Calculated properties

* FeNiIr2 (I-4m2), (213) surface: DFT (r2SCAN) surface energy γ 2.4 J/m2
* Ti7MnAl24 (P4mm): PBEsol+DMFT at 600 K with a fixed double counting, paramagnetic Eg (DMFT, paramagnetic) 0.0 eV, DMFT instantaneous local magnetic moment 2.94 μ_B, local magnetic moment at long times in dynamical mean-field theory 2.58 μ_B